DFT results

rev-vdW-DF2 gives EtCOOH adsorbed on bare TiN(100) (molecular adsorption, coverage 0.86 nm⁻²) (remark: at best metastable, as a reacted form is lower in r2SCAN+rVV10) a shortest O-Ti bond length between adsorbate and surface of 2.18 Å.